Calculated properties

According to G₀W₀@r2SCAN, Zr2InC MAX phase [P63/mmc] has a hot-electron lifetime at 2 eV (G0W0) of 9.7 fs, a hot-electron inelastic mean free path at 2 eV calculated with G0W0 of 5.2 nm, a hot-electron inelastic mean free path at 5 eV calculated with G0W0 of 0.8 nm, a quasihole lifetime at 2 eV from one-shot GW of 6.5 fs and a G0W0 hole inelastic mean free path at 2 eV of 2.6 nm.

According to G₀W₀@r2SCAN, In3Mg6Tl [P2_1/m, monoclinic] has a hot-electron lifetime at 2 eV (G0W0) of 9.3 fs, a hot-electron inelastic mean free path at 2 eV calculated with G0W0 of 8.6 nm, a hot-electron inelastic mean free path at 5 eV calculated with G0W0 of 2.0 nm, a quasihole lifetime at 2 eV from one-shot GW of 7.7 fs and a G0W0 hole inelastic mean free path at 2 eV of 6.9 nm.